* HfSrO3 in Imma: HSE06 average volume per atom 13.7 Å^3/atom
* AlGaYAs3 in C222_1: B3PW91 theoretical bandgap 2.13 eV
* SrNi2Al in R-3m: r2SCAN+rVV10 average volume per atom 19.5 Å^3/atom
* NaBiSe2 in R3m: LDA CBM effective mass 0.15 m0
* KHO in Cmc2_1: PBEsol (remark: without LO-TO splitting) highest phonon wavenumber at q = 0 (without LO–TO splitting) 3236 1/cm
* Cu2NiMn in I-4m2: r²SCAN ΔEf -0.09 eV per atom
* Mg3Al2O6 in R3m: MACE-MPA-0+D3(BJ) (machine-learned potential) frequency of the lowest Γ-point optical mode (negative values denote imaginary frequencies) 77.79 1/cm
* Mg5S2Te3 in I-4m2, +5.4% shear strain between [110] and [001]: r2SCAN+D3(BJ) elastic strain energy 5.499 meV per atom, shear stress τ 1.167 GPa
* Nb2CN in Pmma: r2SCAN+SOC average volume per atom 10.9 Å^3/atom
* Fe3V in Pm-3m: PBEsol (remark: doubtful) DOS within ~0.2 eV of EF 0.949 states/eV per atom, avg. Fermi velocity vF 3.677 10⁵ m/s, spin polarization P close to the Fermi level -35.03 %, polycrystalline shear modulus in the Voigt-Reuss-Hill approximation 110.1 GPa, E_Hill 287.4 GPa, elastic constant C11 321.1 GPa
* Cd2ZnS2Se in P1: PBEsol frequency of the lowest Γ-point optical mode (negative values denote imaginary frequencies) 25.35 1/cm
* ZrCo2P2 in P-3m1: r²SCAN frequency of the lowest Γ-point optical mode (negative values denote imaginary frequencies) 171.8 1/cm
* HgZnS2 in Pna21: r2SCAN+rVV10 harmonic average of the effective mass of holes over crystal directions 0.306 m0
* HfAs2 in P4/nmm: SevenNet-l3i5 (machine-learned potential) B0 107 GPa
* Zn2NiFe in P4/mmm: HSE06 (remark: without LO-TO splitting) highest phonon wavenumber at q = 0 (without LO–TO splitting) 246 1/cm
* In6PSb5 in C222, under 1 GPa: PET-OMat-S (machine-learned potential) (remark: without LO-TO splitting) highest phonon wavenumber at q = 0 (without LO–TO splitting) 278 1/cm